The (110) surface of LiZn [Pm-3m] (thickness t = 4.3 Å) was studied in GGA-PBEsol, where its average nearest-neighbor distance equals 2.626 Å, its film thickness t from the outermost nuclear positions equals 3.271 Å and its smallest interatomic separation equals 2.510 Å.

Within GGA-PBE, the (010) surface of MgZnO2 [Cmmm] (11.8 Å film) is found to have an average nearest-neighbor distance of 1.934 Å, a film thickness t from the outermost nuclear positions of 10.89 Å and a smallest interatomic separation of 1.910 Å.

The (010) surface of In2GaSb3 [Imm2] (thickness t = 20.3 Å) was studied in r²SCAN, where its average nearest-neighbor distance equals 2.726 Å, its film thickness t from the outermost nuclear positions equals 18.53 Å and its smallest interatomic separation equals 2.657 Å.

A nanosheet of ordered In0.5Ga0.5Se0.5Te0.5 [P3m1] (2 monolayers) was studied in PBE+D3(BJ), where its average nearest-neighbor distance equals 2.647 Å, its vertical height h between the lowest and highest atoms equals 13.34 Å and its average layer spacing d_avg equals 8.133 Å.

Within PBE+D3(BJ), a nanosheet of ordered W0.5Mo0.5Se2 [Pmmn] (1-layer slab) is found to have an average nearest-neighbor distance of 2.532 Å, a vertical height h between the lowest and highest atoms of 3.361 Å, a lattice parameter a of 3.283 Å and a b lattice parameter of 5.686 Å.

The (100) surface of TaWGe4 [Cmmm] (thickness t = 4.7 Å) was studied in GGA-PBEsol, where its average nearest-neighbor distance equals 2.634 Å, its film thickness t from the outermost nuclear positions equals 2.907 Å and its smallest interatomic separation equals 2.623 Å.

A nanosheet of beta-hafnium nitride iodide (2 monolayers) was studied in PBE+D3(BJ), where its average nearest-neighbor distance equals 2.443 Å, its vertical height h between the lowest and highest atoms equals 17.33 Å and its average layer spacing d_avg equals 10.40 Å.

Within GGA-PBEsol, the (110) surface of ZrCoBi [F-43m] (thickness t = 8.7 Å) is found to have an average nearest-neighbor distance of 2.527 Å, a film thickness t from the outermost nuclear positions of 7.034 Å and a smallest interatomic separation of 2.387 Å.

Within rev-vdW-DF2, a sheet of CuSnO2 [P4mm] (1 layer) is found to have an average nearest-neighbor distance of 2.018 Å, a vertical height h between the lowest and highest atoms of 1.563 Å and a lattice parameter a of 3.811 Å.

Within GGA-PBE, the (100) surface of ordered Ta0.5Nb0.5N [Imm2] (thickness t = 7.4 Å) is found to have an average nearest-neighbor distance of 2.148 Å, a film thickness t from the outermost nuclear positions of 5.768 Å and a smallest interatomic separation of 2.051 Å.

Within GGA-PBEsol, the (010) surface of ordered NiGe0.5Si0.5 [Pmn21] (thickness t = 15.7 Å) is found to have an average nearest-neighbor distance of 2.300 Å, a film thickness t from the outermost nuclear positions of 14.86 Å and a smallest interatomic separation of 2.243 Å.

Within GGA-PBE, the (110) surface of PtNi5 [Pmmm] (thickness t = 6.3 Å) is found to have an average nearest-neighbor distance of 2.483 Å, a film thickness t from the outermost nuclear positions of 4.324 Å and a smallest interatomic separation of 2.453 Å.

Within GGA-PBE, the (11-20) surface of ordered CdS0.5Se0.5 [P3m1] (thickness t = 4.3 Å) is found to have an average nearest-neighbor distance of 2.518 Å, a film thickness t from the outermost nuclear positions of 2.730 Å and a smallest interatomic separation of 2.484 Å.

Within GGA-PBEsol, the (001) surface of V3Si4As2 [C222] (thickness t = 19.3 Å) is found to have an average nearest-neighbor distance of 2.447 Å, a film thickness t from the outermost nuclear positions of 17.50 Å and a smallest interatomic separation of 2.388 Å.

The (001) surface of FeCo2Se4 [C2/m] (thickness t = 5.4 Å) was studied in GGA-PBE, where its average nearest-neighbor distance equals 2.258 Å, its film thickness t from the outermost nuclear positions equals 4.398 Å and its smallest interatomic separation equals 2.234 Å.

The (110) surface of rock-salt lead(II) telluride [Fm-3m] (thickness t = 11.4 Å) was studied in GGA-PBEsol, where its average nearest-neighbor distance equals 3.118 Å, its film thickness t from the outermost nuclear positions equals 9.076 Å and its smallest interatomic separation equals 3.064 Å.